Computed values

Q: What does rev-vdW-DF2//r2SCAN+rVV10 give for the reaction O-H* + MoO2Cl2 → O-MoO2Cl* + HCl at a full inhibitor layer of pyrrole (bound by pyrrole + OH* → C4H4N* + H2O; 2.7 per nm²), less one molecule per cell, on a-Al2O3 with an OH site density of 7.2 sites/nm² (in-plane cell area 1.11 nm²) (remark: not checked against measurements; one patch of a glass that a learned potential made; the slab has a lower form)?
A: The reaction energy with the products still adsorbed, referenced to the separated reactants is -0.55 eV and the reaction energy between isolated reactants and isolated products is -0.04 eV.

Task: estimate the r2SCAN+rVV10 result for the etch step (*Si)2SiCl2 + HCl(g) → (*Si)SiCl3 + *SiH (HCl breaking the Si-Si back bond; once the site has reacted with 1 HCl) on Si(100)-(2×1) slab fully H-capped at the dimers, one H per dimer atom (1.18 nm² slab cell).
Answer: zero-point correction to the adsorption energy before reaction 0.03 eV

Q: What does r2SCAN ΔSCF on r2SCAN+rVV10 geometries give for an O atom (in C5MoO5; bonded to C; one of 5 alike) of reacted Mo(CO)6 (split into C5MoO5 (on Ni and Si) and CO (on Ni)) on NiSi(010) (clean surface, Pnma indexing, b = shortest axis) (θ = 0.89 nm⁻²) (remark: its lab check passed, but had no case like this; the thin slab distorts; the surface is metastable, as it has a lower form; other products may be lower; a charge-transfer final state, so the main line may lie higher)?
A: The O 1s core-level binding energy relative to E_F (calibrated against one experimental peak) is 532.79 eV.

Q: What does RPBE//rev-vdW-DF2 give for the surface step Al(acac)Cl2(ads) → Al(acac)Cl(ads) + Cl(ads) on RhAl(110) (Al/Rh termination) (acac: acetylacetonate) (remark: the reactant is unbound in this method, so this means little)?
A: The forward activation barrier from the adsorbed reactant is 0.41 eV.

Task: estimate the r2SCAN+rVV10 on r2SCAN geometries result for cleavage through a sheet of Ir on Al sites in the (111) plane of Al in Fm-3m (3.63 Ir per nm² or 1 per 4 primitive cells of the plane, neutral cell, cut between atomic planes 2.30 Å apart) (remark: the same calculation in r2SCAN missed its lab check).
Answer: E_seg per Ir atom (bulk → relaxed cleavage surface, negative values weaken cohesion) 0.28 eV and relative change in relaxed cleavage energy compared with the pristine crystal 7.3 %

Q: What does BEEF-vdW on rescaled rev-vdW-DF2 geometries give for substitutional Mg (Si site, 1.4 Å deep) in Si-terminated RhSi(011) (MnP prototype) (axis convention b < a < c) (remark: the same calculation in rev-vdW-DF2 missed its lab check on pure metals)?
A: The substitution energy of Mg for Si relative to bulk Mg and bulk Si is 1.55 eV and the E_seg (vs. equivalent site 4.2 Å deep, negative when this site is preferred) is 0.12 eV.

Q: What does HSE06 on r2SCAN geometries give for the (110) antiphase boundary in aluminum nitride in F-43m (translation state displaced in-plane from the ideal structure, recurring with a period of 30 Å) (remark: not checked against measurements)?
A: The calculated bandgap narrowing is 3.353 eV, the valence band edge shift with respect to the perfect crystal is 2.804 eV, the E_CBM − E_CBM(perfect crystal) is -0.549 eV and the calculated band gap of the perfect crystal is 4.544 eV.

Q: What does DFT-PBEsol give for antisite disorder in MoSi2 in I4/mmm (long-range order parameter 0.90, where 1 is ordered and 0 random)?
A: The closest Mo···Mo contact is 2.44 angstrom, the smallest separation between any molybdenum atom and its nearest silicon neighbour is 2.37 angstrom and the closest Si···Si contact is 2.34 angstrom.